Calculated properties

| Compound | Symmetry | Case | Theory | Remark | Result |
|---|---|---|---|---|---|
| wurtzite AlN | - | Hf incorporated on the Al sublattice next to Hf incorporated on the Al sublattice, net charge 0, S = 1 spin state, roughly Cs-symmetric | DD-PBE0 on HSE06 geometries | the ground state is unsure | spin population summed over all Al atoms 0.35 electrons; spin population summed over all Hf atoms 1.10 electrons; spin population summed over all N atoms 0.55 electrons |
| alpha-Al2O3 | R-3c | Rh at an interstitial site, 0 charge state, S = 1/2, symmetry close to C1 | PBEsol on HSE06 geometries | - | spin population summed over all Al atoms -0.01 electrons; spin population summed over all O atoms 0.27 electrons; spin population summed over all Rh atoms 0.74 electrons |